Simulation summary

formula, space group, method, computed band gap [eV], experiment
LaSbO, "I4/mmm, tetragonal", HSE06, 0.00, -
HgAl2Te3Se, P1, r2SCAN+rVV10, 1.55, -
Ag3SbSe4, "I-42m, tetragonal", r2SCAN+rVV10, 0.00, -
hexagonal perovskite Ba3NiIr2O9, -, HSE06, 0.82, -
CsCeCo2Cl8, "R-3, rhombohedral", HSE06, 4.21, -
BiPdSbO6, P312, HSE06, 1.91, -
Cs2SrGeBr6, "Fm-3m, cubic", r2SCAN+rVV10, 3.53, -
NbN, "Fm-3m, cubic", HSE06, 0.00, "band gap 0 eV (δ, cubic, a metal, no gap)"
LiAsO2, "P21/c, monoclinic", HSE06, 4.99, -
cubic Rb2Se, -, HSE06, 2.72, -
RuAl12, "Im-3, cubic", r²SCAN, 0.00, -
LiAgS, "Cmme, orthorhombic", HSE06, 2.64, -